## SnO2 [P42/mnm], rutile-type structure, in tension along [001], other stresses relaxed
r2SCAN results
remark: past the first instability in r2SCAN
shortest Sn-O distance (among the unstrained crystal's neighbours, at the highest stress): 1.93 Å
longest Sn-O distance (among the unstrained crystal's neighbours, at the highest stress): 2.36 Å